Computed values

compound; symmetry; case; method; remark; result
litharge (lead(II) oxide); -; -; a thermal average over PBEsol's bands (fitted to HSE06's, with spin-orbit coupling); -; "electron conductivity mass m*_c from the HSE06 band structure 0.386 mₑ; hole conductivity effective mass (HSE06 bands) 1.905 mₑ"
r-boron monosulfide; -; carriers: electrons; a thermal average over PBEsol's bands (fitted to HSE06's); not converged; electron conductivity mass m*_c from the HSE06 band structure 0.900 mₑ
BeCdSn2P4; I-4; -; a thermal average over PBEsol's bands (fitted to HSE06's, with spin-orbit coupling); -; electron conductivity mass m*_c from the HSE06 band structure 0.267 mₑ
InAlO3; R3c; carriers: electrons; a thermal average over PBEsol's bands (fitted to HSE06's); -; electron conductivity mass m*_c from the HSE06 band structure 0.326 mₑ
half-Heusler niobium iron antimonide; -; carriers: electrons; a thermal average over PBEsol's bands (fitted to HSE06's); -; electron conductivity mass m*_c from the HSE06 band structure 0.335 mₑ
YAg3Te3; R-3; -; a thermal average over PBEsol's bands (fitted to HSE06's, with spin-orbit coupling); not converged; electron conductivity mass m*_c from the HSE06 band structure 0.311 mₑ
Y4C3; I-43d; carriers: electrons; a thermal average over PBEsol's bands (fitted to HSE06's, with spin-orbit coupling); -; electron conductivity mass m*_c from the HSE06 band structure 0.358 mₑ
TlYTe2; R-3m; carriers: electrons; a thermal average over PBEsol's bands (fitted to HSE06's); -; electron conductivity mass m*_c from the HSE06 band structure 0.857 mₑ